Computed values

With DFT (PBEsol), we obtain for rhombohedral La₆TeS₁₂ in R3̄, rhombohedral an energy of formation of -1.7 eV/atom. In experiments on ZnSe (F-43m), the formation enthalpy is -163 kJ/mol, or -0.8447 eV/atom (298 K). Calculations on rock salt zinc selenide with PET-OMAD-S (machine-learned potential) yield an energy of formation of -0.4 eV/atom. With r2SCAN meta-GGA, we obtain for monoclinic ZnSnAsSb in Cc, monoclinic an energy of formation of -0.2 eV/atom. With DFT (PBEsol), we obtain for rhombohedral YPdAg₄ in R3m, rhombohedral an energy of formation of -0.3 eV/atom. Calculations on trigonal Li₃Ag₂HgAt₆ in P31m, trigonal with DFT (PBEsol) yield an energy of formation of -0.6 eV/atom. Calculations on hexagonal TiIrGe in P6̄m2, hexagonal with DFT (PBEsol) yield an energy of formation of -0.8 eV/atom. When As2Te3 (C2/m) is measured, the formation enthalpy is -37.7 kJ/mol (monoclinic, 298.15 K). Calculations on alpha-arsenic telluride with HSE06+D3(BJ) (remark: doubtful: it includes the strain energy of another functional's geometry) yield an energy of formation of 0.0 eV/atom. Calculations on Ti2Ni3Al in P4/mmm with DFT (PBEsol) yield an energy of formation of -0.5 eV/atom.